* bare Ru(0001) vs. a-HfO₂ (6.7 OH/nm²), initial uptake of tetrakis(dimethylamido)hafnium after the inhibitor thiophene (100 Pa; a layer with a one-molecule gap in each cell wherever it stays), precursor pressure of 10 Pa: transition-state theory on rev-vdW-DF2//r2SCAN+rVV10 (no better than guessing on published processes) (remark: this method missed its lab check on sticking probabilities; first steps on ideal surfaces, not a film's selectivity; one patch of a glass that a learned potential made; this approach missed its lab check on selectivity; uptake on Ru(0001) may be too high) log10 of the uptake rate on Ru(0001) over that on HfO2 (150 °C) -0.4, log10 of the uptake rate on Ru(0001) over that on HfO2 (250 °C) -2.2, log10 of the uptake rate on Ru(0001) over that on HfO2 (350 °C) -3.4